First-principles data

Q: What does r2SCAN meta-GGA give for Pt₆ZnSb in P4/mmm?
A: The compression modulus is 224 GPa.

Q: What does r2SCAN+rVV10 give for C7H16N2O4S in P-1?
A: The nearest-neighbour H–O distance is 0.98 Å, the nearest-neighbour H–N distance is 1.05 Å, the nearest-neighbour C–H distance is 1.09 Å, the nearest-neighbour C–N distance is 1.43 Å and the nearest-neighbour O–S distance is 1.46 Å.

Q: What does r2SCAN meta-GGA give for Ni3Ge in P63/mmc?
A: The unsigned quadrupole coupling constant (QCC) of Ge is 11.1 MHz and the highest Ge NQR frequency is 1.85 MHz.

Task: estimate the r2SCAN+rVV10 result for EuPb₂Bi in P4/mmm.
Answer: EFG tensor eigenvalue V_zz for Bi 60.2 ×10²¹ V/m², asymmetry parameter of the electric field gradient at Bi 0.00, unsigned quadrupole coupling constant (QCC) of Bi 614 MHz and highest Bi NQR frequency 102 MHz

Q: What does r2SCAN meta-GGA give for Pd₆Al in R3̄m?
A: The plasma energy is 4.23 eV, the Fermi-surface rms average of v_F is 3.58 ×10⁵ m/s, the bulk resistivity × electron mean free path is 12.0 ×10⁻¹⁶ Ω m², the ħω_p,min is 4.07 eV, the max. plasma freq. is 4.54 eV and the resistivity–mean free path product along the best axis is 10.7 ×10⁻¹⁶ Ω m².

Task: estimate the r2SCAN+rVV10 result for K₂CeYS₄ in P2/m.
Answer: m_h* (∥ b) 16 m₀

Task: estimate the r2SCAN+rVV10 result for C₁₀H₁₆Cl₄CoN₆O₂ in C2/c.
Answer: EFG tensor eigenvalue V_zz for Co 2.60 ×10²¹ V/m², asymmetry parameter of the electric field gradient at Co 0.39, unsigned quadrupole coupling constant (QCC) of Co 26.4 MHz, highest Co NQR frequency 5.57 MHz, EFG tensor eigenvalue V_zz for O -13.7 ×10²¹ V/m² and asymmetry parameter of the electric field gradient at O 0.51

Task: estimate the r2SCAN with spin–orbit coupling result for VCr14Fe in Cmmm.
Answer: magnetocrystalline anisotropy energy per unit volume 0.037 MJ/m³, magnetic anisotropy energy (MAE) 0.0030 meV per magnetic atom and net spin magnetization 0.06 T

Task: estimate the r2SCAN meta-GGA result for K₄NaMg₃F₁₂ in Im3̄m.
Answer: imaginary dielectric function ε_2 (interband only) at 3 eV 0.00 and imaginary dielectric function ε_2 (interband only) at 5 eV 0.00

Q: What does r2SCAN meta-GGA give for Y₄Cu₃O₄S₄ in I4̄2m?
A: The electron occupation of the 3p subshell per sulfur atom is 4.9 and the centroid of the occupied S 3p PDOS (E_F = 0) is -3.17 eV.

Task: estimate the r2SCAN+rVV10 result for Cs₂La₂HfS₆ in C2/m.
Answer: m_h* (∥ b) 1.6 m₀, hole eff. mass (6° from a) 1.7 m₀ and m* of holes at 6° from the normal to (001) 11 m₀

Q: What does r2SCAN+rVV10 give for the 121Sb Mössbauer spectrum of anti-Ruddlesden-Popper Ca4Sb2O in I4/mmm?
A: The δ(Sb) relative to InSb is 1.82 mm/s, the eQV_zz(Sb) is 1.30 mm/s, the EFG tensor eigenvalue V_zz for Sb is -2.96 ×10²¹ V/m² and the asymmetry parameter of the electric field gradient at Sb is 0.00.

Task: estimate the r2SCAN meta-GGA result for K₂CdPt₂O₆ in C2/m.
Answer: compression modulus 87 GPa

Task: estimate the r2SCAN meta-GGA result for La2AuSn8 in P4/mmm.
Answer: imaginary dielectric function ε_2 (interband only) at 3 eV 13 and imaginary dielectric function ε_2 (interband only) at 5 eV 5.3

Q: What does r2SCAN shifted to the HSE06 gap give for RbLi₃Se₂ in C2/m?
A: The index of refraction at 589 nm approximately perpendicular to the bc-plane is 2.05, the refractive index n_b at 589 nm is 2.05 and the n at 589 nm along the indicatrix axis 3° from the crystallographic c axis is 2.07.

Task: estimate the r2SCAN meta-GGA result for Cr2MnFe in Pmmm.
Answer: 450 nm reflectance 56 %, 550 nm reflectance 53 %, 633 nm reflectance 52 % and 650 nm reflectance 52 %

Q: What does r2SCAN meta-GGA give for Sc₈CP₃Se₄ in R3̄m?
A: The ratio of absorption cross-section to particle volume for a small sphere suspended in water at wavelengths of 400 to 700 nm is 12 μm²/μm³ and the ratio of absorption cross-section to particle volume for a small sphere suspended in water at wavelengths of 700 to 1350 nm is 11 μm²/μm³.

Task: estimate the r2SCAN meta-GGA result for Mo₄N₃ in Imm2.
Answer: g(E_F) 0.41 per eV per atom

Q: What does r2SCAN meta-GGA give for TiAuZn₄ in P6/mmm?
A: The CIE L* is 73, the CIELAB red-green coordinate a* is 1, the b* is 5 and the colour coordinate C* (CIELAB) is 6.

Q: What does r2SCAN meta-GGA give for K2NaAg3(CN)6 in P-31m?
A: The m_e* is 0.66 m₀.

Task: estimate the r2SCAN meta-GGA result for Y₃ZnS₂ in Immm.
Answer: volume per atom 22 Å³/atom

Task: estimate the r2SCAN+rVV10 result for C₁₀H₂I₂O₂S₂ in P2₁/c.
Answer: ΔE_f 0.0 eV per atom

Q: What does r2SCAN+U give for Ag3NiF6 in P21/c?
A: The EFG tensor eigenvalue V_zz for Ni is -3.31 ×10²¹ V/m², the asymmetry parameter of the electric field gradient at Ni is 0.07, the unsigned quadrupole coupling constant (QCC) of Ni is 13.0 MHz and the highest Ni NQR frequency is 6.48 MHz.

Task: estimate the r2SCAN+U result for KNiAsO4·H2O in Pmn21.
Answer: volume per atom 11 Å³/atom

Task: estimate the r2SCAN+rVV10 result for MgGaAlTe₄ in I4̄.
Answer: conduction-band effective mass parallel to the ab plane 0.40 m₀ and m_e* along c 0.34 m₀

Task: estimate the r2SCAN meta-GGA result for Cs₂TeO₄ in Pnma.
Answer: ΔE_f -1.5 eV per atom

Q: What does r2SCAN meta-GGA give for La₂Ni₃PtAs₄ in P4̄m2?
A: The g(E_F) is 0.40 per eV per atom.

Task: estimate the r2SCAN meta-GGA result for Mg₃Ga₈ in C2/m.
Answer: g(E_F) 0.33 per eV per atom

Q: What does r2SCAN meta-GGA give for La₃RhSn₃Ge₂ in P6̄2m?
A: The electron occupation of the 4p subshell per germanium atom is 2.7 and the centroid of the occupied Ge 4p PDOS (E_F = 0) is -2.48 eV.

Q: What does HSE06 hybrid DFT give for NaSc(CN₂)₂ in Pbcn?
A: The calculated energy band gap is 4.4 eV.

Task: estimate the r2SCAN meta-GGA result for BaLa₂Ni in R3m.
Answer: nearest-neighbour La–Ni distance 2.84 Å and distance between nearest barium atoms 4.24 Å

Q: What does r2SCAN meta-GGA give for Mg₂ZnAl₂ in P4/mbm?
A: The hyperbolic spectral bandwidth Δ(ħω) is 0.00 eV and the interband ε_2 averaged over 800–2500 nm is 47.